Zn4OF6 (P42/nmc) by r2SCAN => formation energy -2.38 eV per atom